Computed values

At the r2SCAN level, hexagonal BiPbRh2 (#187) shows a formation energy per atom of -0.18 eV atom⁻¹.